hafnium boride Hf2B3 in Cmcm, #63 | LDA | density of states within about 0.2 eV of the Fermi level: 0.331 states/eV per atom